Simulation summary

Task: estimate the r2SCAN, initial state alone result for La4O12Ti3 (space group R-3, rhombohedral) (element: O).
Answer: mean O 1s core-electron binding energy (CEBE) neglecting final-state effects 526.35 eV and span of 1s core-level energies over all oxygen sites without final-state effects 0.18 eV

Q: What does r2SCAN, initial state alone give for Ir2La5O12 (space group C2/m, monoclinic) (element: O)?
A: The mean O 1s core-electron binding energy (CEBE) neglecting final-state effects is 528.20 eV and the span of 1s core-level energies over all oxygen sites without final-state effects is 1.73 eV.